First-principles data

- palmierite (potassium lead sulfate): r²SCAN K 3p orbital occupancy per atom 6.0, occupied K 3p band center relative to the valence band maximum -11.20 eV, Pb 6s orbital occupancy per atom 1.9, occupied Pb 6s band center relative to the valence band maximum -4.94 eV, Pb 6p orbital occupancy per atom 0.8, occupied Pb 6p band center relative to the valence band maximum -3.90 eV
- Fe₄CoGa (P4/mmm, #123): r²SCAN Ga 4p orbital occupancy per atom 2.7, occupied Ga 4p band centre relative to E_F -4.22 eV
- Y4RuIn2 (C2/m): r²SCAN In 5p orbital occupancy per atom 2.5, occupied In 5p band centre relative to E_F -1.70 eV
- Y2ScZr3N6 (C2/m): r²SCAN Y 4d orbital occupancy per atom 1.6, occupied Y 4d band centre relative to E_F -4.02 eV, Sc 3d orbital occupancy per atom 1.5, occupied Sc 3d band centre relative to E_F -3.73 eV, Zr 4d orbital occupancy per atom 2.3, occupied Zr 4d band centre relative to E_F -4.26 eV
- Fr₄USe₅ (I4, #79): r2SCAN+rVV10 U 6d orbital occupancy per atom 2.9, U 5f orbital occupancy per atom 2.8, occupied U 5f band center relative to the valence band maximum -0.99 eV, Se 4p orbital occupancy per atom 4.7, occupied Se 4p band center relative to the valence band maximum -1.35 eV
- ordered MgGa₄.₅Al₀.₅ (P4/mmm, #123): r²SCAN Ga 4s orbital occupancy per atom 1.3, occupied Ga 4s band centre relative to E_F -5.58 eV, Ga 4p orbital occupancy per atom 2.1, occupied Ga 4p band centre relative to E_F -4.14 eV, Al 3p orbital occupancy per atom 1.8, occupied Al 3p band centre relative to E_F -5.11 eV
- Rh₃Zn₂Sn (P3̄m1, #164): r²SCAN Sn 5p orbital occupancy per atom 2.8, occupied Sn 5p band centre relative to E_F -4.41 eV
- La₃FeBi (P6₃/mmc, #194): r2SCAN+rVV10 Bi 6s orbital occupancy per atom 1.6, occupied Bi 6s band centre relative to E_F -10.86 eV, Bi 6p orbital occupancy per atom 3.6, occupied Bi 6p band centre relative to E_F -2.52 eV
- nchwaningite (Mn₂SiO₃(OH)₂·H₂O): r2SCAN+U+rVV10 Mn 3d orbital occupancy per atom 5.2, occupied Mn 3d band center relative to the valence band maximum -2.34 eV, H 1s orbital occupancy per atom 0.3, occupied H 1s band center relative to the valence band maximum -8.04 eV, Si 3p orbital occupancy per atom 0.9, occupied Si 3p band center relative to the valence band maximum -6.36 eV
- Rb₂NaAgF₆ (Fm3̄m, #225): r²SCAN Rb 4p orbital occupancy per atom 6.0, occupied Rb 4p band center relative to the valence band maximum -7.84 eV, Ag 4d orbital occupancy per atom 8.9, occupied Ag 4d band center relative to the valence band maximum -3.61 eV, F 2p orbital occupancy per atom 5.7, occupied F 2p band center relative to the valence band maximum -2.18 eV
- MoTeO6 (R-3): r²SCAN O 2p orbital occupancy per atom 4.9, occupied O 2p band center relative to the valence band maximum -2.34 eV
- Ca2PdAu3Ga4 (P-4m2): r²SCAN Pd 4d orbital occupancy per atom 9.4, occupied Pd 4d band centre relative to E_F -3.23 eV, Au 5d orbital occupancy per atom 9.6, occupied Au 5d band centre relative to E_F -5.33 eV, Ga 4s orbital occupancy per atom 1.4, occupied Ga 4s band centre relative to E_F -6.54 eV
- TiPt₉Ga₂ (P4/mmm, #123): r²SCAN Ga 4p orbital occupancy per atom 2.1, occupied Ga 4p band centre relative to E_F -5.00 eV
- RbCdI3·H2O (Cc): r2SCAN+rVV10 Rb 4p orbital occupancy per atom 6.0, occupied Rb 4p band center relative to the valence band maximum -9.46 eV, Cd 4d orbital occupancy per atom 10, occupied Cd 4d band center relative to the valence band maximum -7.54 eV, O 2p orbital occupancy per atom 5.0, occupied O 2p band center relative to the valence band maximum -4.49 eV
- Na₂HP₃O₉ (P1̄, #2): r²SCAN H 1s orbital occupancy per atom 0.4, occupied H 1s band center relative to the valence band maximum -7.50 eV, P 3p orbital occupancy per atom 1.2, occupied P 3p band center relative to the valence band maximum -5.61 eV, O 2p orbital occupancy per atom 5.0, occupied O 2p band center relative to the valence band maximum -2.81 eV
- CuAl₂Cl₈ (copper(II) tetrachloroaluminate) (P2₁/c, #14): r2SCAN+U+rVV10 Cu 3d orbital occupancy per atom 9.3, occupied Cu 3d band center relative to the valence band maximum -3.30 eV, Al 3p orbital occupancy per atom 1.5, Cl 3p orbital occupancy per atom 5.4, occupied Cl 3p band center relative to the valence band maximum -1.67 eV